First-principles data

We ran DFT (r2SCAN) on Si4GeC3 [P-43m] (remark: doubtful) and found that its density of states within about 0.4 eV of the Fermi energy is 0.086 states/eV per atom.
When Fe substituting for V in MoVS4 [P-6m2] (1 in 4) is calculated with PBE+D3(BJ), the density of states within about 0.4 eV of the Fermi energy is 0.157 states/eV per atom, the electron spin polarization in an energy window around EF is -4.20 %, the net magnetic moment of the simulation cell (spin only) is 0.338 Bohr magnetons and the largest atomic spin magnetic moment is 0.131 Bohr magnetons.
We ran BLYP on Ni7Ag [Fm-3m] and found that its density of states within about 0.4 eV of the Fermi energy is 1.473 states/eV per atom, its electron spin polarization in an energy window around EF is -62.33 % and its largest atomic spin magnetic moment is 0.583 Bohr magnetons.
When a lead atom occupying an antimony lattice site in GdSb [Fm-3m] (1 in 16) is calculated with DFT-PBEsol, the density of states within about 0.4 eV of the Fermi energy is 0.419 states/eV per atom, the electron spin polarization in an energy window around EF is -34.98 % and the largest atomic spin magnetic moment is 6.944 Bohr magnetons.
We ran DFT (LDA) on a neutral Si vacancy in Ni3RuSi8 [Pm-3m] (24-atom cell) and found that its density of states within about 0.4 eV of the Fermi energy is 0.351 states/eV per atom.
We ran vdW-DF on Cd substituting for In (next to 3 In and 11 Li) in Li5In4 [P-3m1] (1 in 16) and found that its density of states within about 0.4 eV of the Fermi energy is 0.186 states/eV per atom.
We ran DFT (r2SCAN) on a bismuth atom occupying a silicon lattice site in ordered TaSi0.5Ge0.5 [Imm2] (1 in 8) and found that its density of states within about 0.4 eV of the Fermi energy is 0.398 states/eV per atom.
We ran DFT-PBEsol on AuMgPt4 [Pm] (remark: doubtful) and found that its density of states within about 0.4 eV of the Fermi energy is 0.711 states/eV per atom.